At the r2SCAN+rVV10 level, LiCa3AlAs2Se2 in P2/m shows a volume of 23.0 Å³/atom. According to DFT-r2SCAN, the (001) surface of Mn3Pd5CuPb in P4/mmm (remark: on the Pd side of (001), with the saddle 0.39 eV below the gas) has a barrier to splitting gaseous H2S in r2SCAN of 0.00 eV. According to DFT-r2SCAN, layered LiTiO2 has a bulk modulus of 131 GPa. According to r2SCAN+rVV10, the (110) surface of Sc3Ta3Ru8Sn2 in Pm-3m has a surface energy of 2.56 J/m2. According to BEEF-vdW, on RPBE's structures, a (111)-oriented NiAg4Au11 surface in I4/mmm (slab: large) has an adsorption energy of COOH by BEEF-vdW of -0.58 eV. According to DFT-r2SCAN, a (110)-oriented Ba2CeThO6 surface in P2_1/c (remark: perhaps lowered by a distortion) has a surface energy of 0.89 J/m2. According to the study of adsorption in HSE06 (starting from r2SCAN's structures), a (001)-oriented ramsdellite TiO2 surface in Pnma has an adsorption energy of OH by HSE06 of 2.17 eV. According to r2SCAN+rVV10, a (101)-oriented InCl surface in I-42m has a surface energy of 0.21 J/m2.